Computed values

pseudobrookite-type Al$_2$TiO$_5$ (under uniaxial strain of +1% in the [001] direction) was studied in vdW-DF-C09, where its calculated min. direct gap equals 3.380 eV.
Within rVV10, trigonal ZnIn$_2$GeO$_6$ in P-3m1, no. 164 is found to have a single-crystal elastic constant C44 of 5.88 GPa and an isotropic Poisson ratio (VRH) of 0.430.
CGe5Si2 in P3m1 was studied in r²SCAN, where its mean density of states in a window of roughly ±0.2 eV centred on E$_F$ equals 0.068 states/eV per atom.
monoclinic PbCdSn$_2$Se$_4$ in P2/m, no. 10 was studied in HISS, where its calculated bandgap energy equals 0.0 eV.
Y6Al2N in Fm-3m was studied in revTPSS (remark: doubtful: it includes the strain energy of another functional's geometry), where its ΔE$_f$ equals -0.6 eV per atom.
Within r²SCAN, triclinic Mg$_2$Cd$_2$Se$_3$S in P1, no. 1 is found to have an ε(0) of 10.
Within LDA, orthorhombic SrCaMgBiSb in Cmc2$_1$, no. 36 is found to have a reciprocal of the direction-averaged inverse hole effective mass of 0.154 m_e.
Within r²SCAN, orthorhombic W$_2$CuPt in Pmmm, no. 47 is found to have a ΔE$_f$ of 0.1 eV per atom.
Nb4SiGeC2 in P-6m2 was studied in PET-OMat-S (machine-learned potential), where its ΔE$_f$ equals -0.6 eV per atom.
Within r²SCAN+D3(BJ), monoclinic LaY$_3$TeSe$_3$At$_4$ in Cm, no. 8 (remark: doubtful) is found to have a m$_e$* of 2.13 m_e.
tetragonal Cu$_2$InBSe$_4$ in I-4, no. 82 was studied in PBEsol (remark: doubtful), where its ε(0) equals 14.
Within HSE06, orthorhombic BaMgIn$_2$Ge in Imm2, no. 44 is found to have an average volume per atom of 28 Å³ per atom.
Within LDA, cubic Cu$_3$PSe$_4$ in P-43m, no. 215 is found to have a lowest optical-branch frequency at the BZ center (negative for an imaginary mode) of 67.02 1/cm.
Within r²SCAN, monoclinic Cd$_2$C$_3$ in C2/m, no. 12 (remark: without LO-TO splitting) is found to have a highest Γ-point phonon frequency of 1702 1/cm.
GeS2 in I41/amd was studied in HISS, where its calculated bandgap energy equals 2.1 eV. When GeS2 (phase not stated) is measured, the band gap is 3.4 eV.
Within PET-OMAD-S (machine-learned potential), monoclinic RbKAuP in P2$_1$/m, no. 11 is found to have an average volume per atom of 29 Å³ per atom.